PET-OMat-S+D3(BJ) (machine-learned potential) gives AlGa2In3P6 (P3m1, no. 156) a formation energy per atom of -0.3 eV atom⁻¹.

LAK gives Sn3SiTe8 (P-3m1) (remark: doubtful: it includes the strain energy of another functional's geometry) a formation energy per atom of 0.1 eV atom⁻¹.

GGA-PBE gives HfO8Ti2Zr (Pm, no. 6) (remark: doubtful: it includes the strain energy of another functional's geometry) a formation energy per atom of -3.1 eV atom⁻¹.

r2SCAN+rVV10 gives Ag4Au3In5 (Cm, no. 8) (remark: doubtful: it includes the strain energy of another functional's geometry) a formation energy per atom of -0.1 eV atom⁻¹.

PET-MAD-S 1.6 (machine-learned potential) gives Si8TaTi2Zr (Amm2, no. 38) a formation energy per atom of -0.5 eV atom⁻¹.

PBE+D3(BJ) gives As3SbSe3Te3 (Pm) a formation energy per atom of -0.1 eV atom⁻¹.

GGA-PBEsol predicts that Co2RuSi6 (P-3m1, no. 164) has a formation energy per atom of -0.5 eV atom⁻¹.

GGA-PBEsol predicts that Na3Nb2O9Ta (Cmmm, no. 65) has a formation energy per atom of -2.6 eV atom⁻¹.

GGA-PBEsol gives Ga4AlNP4 (R3m) a formation energy per atom of -0.4 eV atom⁻¹.

LAK predicts that Cl2MoP2Re (P-6m2, no. 187) (remark: doubtful: it includes the strain energy of another functional's geometry) has a formation energy per atom of 0.3 eV atom⁻¹.

GGA-PBEsol predicts that Br3Cs4PSn (P-6m2, no. 187) has a formation energy per atom of -1.2 eV atom⁻¹.

GGA-PBEsol gives Br3CsV (P63/mmc, no. 194) a formation energy per atom of -1.4 eV atom⁻¹.

GGA-PBE gives BCr4Pd2 (Fd-3m, no. 227) a formation energy per atom of 0.2 eV atom⁻¹.

LDA gives As4ScSn3 (Pm-3m, no. 221) a formation energy per atom of -0.4 eV atom⁻¹.

GGA-PBE gives AlCuMnZn (P4mm, no. 99) a formation energy per atom of -0.1 eV atom⁻¹.

GGA-PBEsol gives CuLiSn (P63/mmc, no. 194) a formation energy per atom of -0.2 eV atom⁻¹.

PET-OMAD-S (machine-learned potential) gives CaHfH6 (C2/m) a formation energy per atom of -0.4 eV atom⁻¹.

GGA-PBEsol gives Al2NP (P3m1) a formation energy per atom of -0.7 eV atom⁻¹.

SevenNet-0 (machine-learned potential) predicts that CoHgPb4 (I422, no. 97) has a formation energy per atom of 0.2 eV atom⁻¹.

GGA-PBE predicts that AlBi2O6Sc (R3, no. 146) has a formation energy per atom of -2.2 eV atom⁻¹.

GGA-PBE predicts that NiPtSi (F-43m, no. 216) has a formation energy per atom of -0.2 eV atom⁻¹.

vdW-DF-cx gives Sc2F3Br3 (R3) a formation energy per atom of -3.2 eV atom⁻¹.

MACE-MPA-0 (machine-learned potential) predicts that O3Sc2 (C2/m, no. 12) has a formation energy per atom of -3.6 eV atom⁻¹. Experiment gives O3Sc2 (Ia-3) a formation enthalpy of -1906.7 kJ/mol (298 K).

GGA-PBEsol predicts that GeO4Zr (P4/mmm, no. 123) has a formation energy per atom of -2.2 eV atom⁻¹.

GGA-PBEsol gives CNVZr (P4/mmm, no. 123) (remark: doubtful) a formation energy per atom of -0.9 eV atom⁻¹.

GGA-PBEsol gives BaMgO4V (I4mm, no. 107) (remark: doubtful: it includes the strain energy of another functional's geometry) a formation energy per atom of -2.4 eV atom⁻¹.

GGA-PBEsol gives a sheet of NbTe4W a formation energy per atom of -0.2 eV atom⁻¹.

PET-OMat-S (machine-learned potential) gives HfSSe (Cm, no. 8) a formation energy per atom of -1.5 eV atom⁻¹.

PET-MAD-S 1.6 (machine-learned potential) gives LiNa2Te3 (Cmcm, no. 63) a formation energy per atom of -0.8 eV atom⁻¹.

PET-MAD-S 1.6 (machine-learned potential) predicts that Ag5CuSb2 (Pmm2, no. 25) has a formation energy per atom of 0.1 eV atom⁻¹.

PW91 gives LiS2Sb (C2/c, no. 15) (remark: doubtful: it includes the strain energy of another functional's geometry) a formation energy per atom of -0.7 eV atom⁻¹.

SevenNet-l3i5 (machine-learned potential) predicts that BiPb2S6Ta (C2/m, no. 12) has a formation energy per atom of -0.6 eV atom⁻¹.